Computed values

evGW@r2SCAN run on ScCd3AlO6 (R3m), external pressure of 8 GPa finished: calculated smallest direct gap = 2.465 eV
r2SCANh run on In2Al3As5 (I-4m2), external pressure of 1 GPa finished: calculated band gap = 2.01 eV
r²SCAN run on LaBiO4 (C2/c) (remark: doubtful) finished: hole mass (harmonic mean over directions) = 2.342 m_e
DSH run on InGaAl2N4 (P-42m), (001) biaxial strain, ε = +1% finished: calculated smallest direct gap = 3.467 eV